Simulation summary

| Formula | Symmetry | Case | Theory | Remark | Result |
|---|---|---|---|---|---|
| Li4Hf2ZnIn5 | I4/mmm | - | r2SCAN+SOC | - | N(E) within ~0.4 eV of EF 0.345 states/eV per atom; mixing enthalpy with respect to P4/mmm Li2HfZn3 and P4/mmm Li2HfIn3 4.833 meV/atom |
| TaRu5 | Amm2 | - | TM | - | N(E) within ~0.4 eV of EF 0.985 states/eV per atom |
| Zr2TiTe6 | R-3 | - | vdW-DF-cx | - | N(E) within ~0.4 eV of EF 0.468 states/eV per atom |
| ZrPd6Pt2 | Immm | - | r²SCAN | - | N(E) within ~0.4 eV of EF 0.826 states/eV per atom; max. Γ phonon freq. (computed cell) 198.6 1/cm; mixing enthalpy with respect to I4/mmm ZrPt8 and I4/mmm ZrPd8 -6.311 meV/atom |
| Ta5VPd4 | Cmmm | - | r²SCAN | - | N(E) within ~0.4 eV of EF 0.736 states/eV per atom; max. Γ phonon freq. (computed cell) 242.6 1/cm; mixing enthalpy with respect to I4/mmm Ta3Pd2 and I4/mmm V3Pd2 1.031 meV/atom |
| CsTaF3 | Pm-3m | - | PBEsol+SOC | doubtful: a missing or small moment may come from starting with too little spin, or none | N(E) within ~0.4 eV of EF 0.860 states/eV per atom |
| W2Mo4C5Si | P3m1 | - | OFR2 | - | N(E) within ~0.4 eV of EF 0.339 states/eV per atom |
| PtSiGe | Pmn21 | - | TPSS | - | N(E) within ~0.4 eV of EF 0.355 states/eV per atom; mixing enthalpy with respect to Pnnm PtGe2 and Pnnm PtSi2 -0.141 meV/atom |
| Hg5MnSe2Te4 | P3m1 | - | vdW-DF-cx | not the ground state | N(E) within ~0.4 eV of EF 0.099 states/eV per atom; spin polarization near EF 4.77 %; largest local spin magnetic moment μ_spin 4.233 μB |
| V3SnC2 | P6_3/mmc | keeping the V3AlC2 lattice | GGA-PBEsol | - | N(E) within ~0.4 eV of EF 0.705 states/eV per atom |
| L12 TaCo3 | Pm-3m | - | optPBE-vdW | - | N(E) within ~0.4 eV of EF 1.097 states/eV per atom |
| TiHfTaGe6 | P2 | - | HSE | - | N(E) within ~0.4 eV of EF 0.253 states/eV per atom; mixing enthalpy with respect to C222 TiTa2Ge6 and C222 TiHf2Ge6 -5.152 meV/atom |
| NdRh2Pt3 | Cmmm | - | r²SCAN | doubtful | N(E) within ~0.4 eV of EF 1.189 states/eV per atom |
| Zr4PtCu | P4/mmm | - | HSE | - | N(E) within ~0.4 eV of EF 0.496 states/eV per atom |
| Sc2Sb | P4/nmm | - | TM | - | N(E) within ~0.4 eV of EF 0.840 states/eV per atom |
| CaIn4Sb2 | C2/m | - | GGA-PBEsol | - | N(E) within ~0.4 eV of EF 0.476 states/eV per atom; max. Γ phonon freq. (computed cell) 177.5 1/cm |
| Mg2Sc2Cu | I4/mmm | - | DFT-LDA | - | N(E) within ~0.4 eV of EF 0.978 states/eV per atom |
| YScTe | P4/nmm | - | r²SCAN | - | N(E) within ~0.4 eV of EF 0.797 states/eV per atom |
| face-centered cubic Zn | - | - | optB88-vdW | - | N(E) within ~0.4 eV of EF 0.317 states/eV per atom |
| Pt2CuAl3 | P4/mmm | - | GGA-PBEsol | - | N(E) within ~0.4 eV of EF 0.289 states/eV per atom; max. Γ phonon freq. (computed cell) 341.5 1/cm |
| Lu4NbV3Si4 | I-42m | - | r²SCAN | doubtful: two programs disagree under PBEsol | N(E) within ~0.4 eV of EF 0.557 states/eV per atom |
| La2Sc | Cmcm | - | SG4 | - | N(E) within ~0.4 eV of EF 1.703 states/eV per atom |
| Ge | R-3m | - | HSE | doubtful | N(E) within ~0.4 eV of EF 0.306 states/eV per atom; max. Γ phonon freq. (computed cell) 196.4 1/cm |
| CdGdNiGe2 | F222 | - | r²SCAN | - | N(E) within ~0.4 eV of EF 0.290 states/eV per atom; spin polarization near EF -0.66 %; max. Γ phonon freq. (computed cell) 270.1 1/cm; largest local spin magnetic moment μ_spin 7.146 μB |
| SrPd3PtAg | R3m | - | HSE | - | N(E) within ~0.4 eV of EF 0.428 states/eV per atom; max. Γ phonon freq. (computed cell) 248.6 1/cm; mixing enthalpy with respect to F-43m SrPd4Ag and F-43m SrPt4Ag 0.336 meV/atom |
| TaAu | Cmmm | - | r²SCAN | - | N(E) within ~0.4 eV of EF 0.676 states/eV per atom |
| TaNb3C2Se4 | Cm | - | HSE06+D3(BJ) | - | N(E) within ~0.4 eV of EF 0.172 states/eV per atom; mixing enthalpy with respect to R-3m Nb2CSe2 and R-3m Ta2CSe2 -2.454 meV/atom |
| WRe3S6Te2 | P3m1 | - | r2SCAN+rVV10 | - | N(E) within ~0.4 eV of EF 0.493 states/eV per atom; spin polarization near EF 19.69 %; largest local spin magnetic moment μ_spin 0.475 μB |
| ordered Ba0.5Ca0.5Ag2Sn2 | Cmmm | - | GGA-PBEsol | - | N(E) within ~0.4 eV of EF 0.361 states/eV per atom; max. Γ phonon freq. (computed cell) 186.1 1/cm; mixing enthalpy with respect to I4/mmm BaAg2Sn2 and I4/mmm CaAg2Sn2 8.417 meV/atom |
| LuTi2Al2Ga2 | Imm2 | - | WC | - | N(E) within ~0.4 eV of EF 0.852 states/eV per atom |
| L10 AuPd | P4/mmm | - | DFT-LDA | - | N(E) within ~0.4 eV of EF 0.842 states/eV per atom |
| TiMo5Al2C4 | P3m1 | keeping the TiNb5Al2C4 lattice | HSE | - | N(E) within ~0.4 eV of EF 0.560 states/eV per atom |